Simulation summary

Q: What does DFT (r2SCAN) give for La$_3$In$_2$Al$_3$O$_{12}$ (space group #230)?
A: The compression modulus is 155 GPa.

Q: What does DFT (r2SCAN) give for WPt$_3$ (space group #59)?
A: The compression modulus is 307 GPa.

Task: estimate the DFT (r2SCAN) result for Cu4PSe4I (space group I-4).
Answer: compression modulus 65 GPa

Q: What does DFT (PBEsol) give for Ti2V9Se16 (space group P-1)?
A: The compression modulus is 75 GPa.